AgIn3P2Te2 (P-4m2), O interstitial (O_i)
functional: r²SCAN
binding energy of one added O atom: 1.69 eV
volume that one added O atom takes up: 15.2 Å³
change of the cell's net moment with one O atom added: 0.00 μB

NbMoBN (Cmcm)
functional: r²SCAN
net moment: 0.00 μB/atom

tetragonal BaO2
functional: r²SCAN
density: 5.65 g/cm³
energy above competing phases: -188 meV/atom
cohesive energy: 4.66 eV/atom
observed: density = 5.43 g/cm³ (tetragonal)

CuI3 (P2/c)
functional: r2SCAN+rVV10
volume: 34.1 Å³/atom

La5In3Br (P63/mcm)
functional: r2SCAN+rVV10
surface energy of the lowest termination of the easiest face: 0.83 J/m²

TiCo2Al5 (I4/mmm)
functional: r²SCAN
calculated band gap: 0.00 eV

HoNbB4 (P6/mmm)
functional: r²SCAN
remark: 4f moments left out
net moment: 0.00 μB/atom

chalcopyrite ZnSiP2 (I-42d)
functional: r2SCAN+rVV10
density: 3.44 g/cm³
energy above competing phases: -161 meV/atom
cohesive energy: 3.79 eV/atom
observed: density = 3.35 g/cm³ (298 K, pycnometry)

Lu16Cu15CrO48 (P1)
functional: r2SCAN+U
remark: the magnetic order is undecided
largest atomic moment: 1.62 μB
magnetisation: 0.04 T
lead of parallel spins over the best other order: 0.0 meV per magnetic atom

Ga2GeTe (I-42d)
functional: r2SCAN+rVV10
electrons' distance to the next band at their edge: 0.53 eV
holes' least distance to the next band, among the states near their edge: 0.00 eV
hole mass in the lightest direction: 0.29 mₑ
hole mass in the heaviest direction: 0.36 mₑ
distance from the holes' edge to the other spin's: 0.00 eV
holes' distance to the next band at their edge: 0.00 eV

ZnInAsSe (R3m), bands: hse06, direction: fastest, kelvin: 300, field: 100, length: 50
functional: ensemble Monte Carlo (on r2SCAN's valleys corrected by HSE06)
maximum drift velocity of electrons: 1.99 10⁷ cm/s
field at which electrons reach 90% of their maximum velocity: 9.0 kV/cm
field at the electrons' peak velocity: 12 kV/cm
fall of the electrons' velocity between the field of its maximum and twice that field: 30 %
mean velocity of electrons over their first 50 nm at 100 kV/cm: 4.59 10⁷ cm/s
electron mobility along the field by Monte Carlo: 2600 cm²/(V s)

Ag8ZnAl7O16 (P-3m1)
functional: r2SCANh
energy of formation: -2.00 eV/atom

NaHgAsO4 (Cmcm)
functional: r2SCAN, harmonic
lowest optical phonon at Γ (negative if imaginary) by r2SCAN: 32 cm⁻¹
highest phonon at Γ without the LO shift by r2SCAN: 852 cm⁻¹
lowest phonon among the waves that double the cell (negative if imaginary) by r2SCAN: 28 cm⁻¹
most imaginary phonon (negative, or 0 if there is none) by r2SCAN: 0 cm⁻¹
top of the phonon spectrum by r2SCAN: 885 cm⁻¹
mean phonon frequency by r2SCAN: 332 cm⁻¹

Ca5Pb2GaBr16 (Cm)
functional: HSEsol
calculated band gap: 0.87 eV

RbBiO2 (C2/c), (010) surface
functional: r²SCAN
ionization energy: 3.85 eV

K3AlTe3 (P21/c)
functional: r²SCAN
electronic permittivity by r2SCAN: 4.09